Q: What does PBEsol give for Ir5Tl (Cmmm) (remark: without LO-TO splitting)?
A: The maximum zone-center phonon frequency (no LO-TO splitting) is 188 1/cm.

Q: What does r²SCAN give for Ge<sub>2</sub>Si (Imm2, No. 44)?
A: The calculated bandgap energy is 0.74 eV.

Task: estimate the HSE06+BSE result for BaAl<sub>2</sub>O<sub>4</sub> (barium aluminum oxide) (Ama2, No. 40) ((001) in-plane biaxial strain of +2%).
Answer: refractive index at λ = 589 nm from the Bethe–Salpeter equation 1.793
In the lab, unstrained BaAl2O4 (P63) shows a refractive index of 1.683 (at 589 nm).

Q: What does GFN1-xTB (tight binding) give for B<sub>3</sub>N<sub>2</sub>P (I-4m2, No. 119) (pressurized to 9 GPa)?
A: The lowest ω<sub>opt</sub>(Γ) (< 0 if imaginary) is 328.5 1/cm.